{"compound": "C7H7BrN2S", "space_group": "P-1", "system": "at 1 GPa", "method": "r2SCAN", "computed smallest direct gap [eV]": 3.533}
{"compound": "CuGaSi2O6", "space_group": "R3", "system": "at 5 GPa", "method": "r2SCAN", "computed band gap [eV]": 0.9}